Al_Ga (site 1 of 2) in InGa3As4 (Amm2) (1 in 12) was studied in PBEsol, where its calculated gap between filled and empty levels equals 0.018 eV.

Within rVV10, Se_Cl in FeOCl (P2/c) (1 in 12) is found to have a calculated gap between filled and empty levels of 0.000 eV.

Sb_In^{0} (site 1 of 3) in InGaPSb (P3m1) (36-atom cell) was studied in r2SCAN (remark: doubtful), where its calculated gap between filled and empty levels equals 0.147 eV.

Within PBEsol, a neutral Pb-on-Sn antisite in PbSnSSe (Pmm2) (32-atom cell) is found to have a calculated gap between filled and empty levels of 0.000 eV.

Within r2SCAN, N_Ge in SiGe (P-6m2) (under +0.8% of biaxial strain in the (0001) plane, 1 in 18) is found to have a calculated gap between filled and empty levels of 0.000 eV.

Within LDA, HgZnS2 (P3m1) is found to have a calculated gap between filled and empty levels of 0.134 eV.

B_C in Cs2PdC2 (P-3m1) (1 in 12) was studied in LDA, where its calculated gap between filled and empty levels equals 0.000 eV.

Within PBE, B_C (site 2 of 5) in SnC (R3m) (5% B) is found to have a calculated gap between filled and empty levels of 0.000 eV.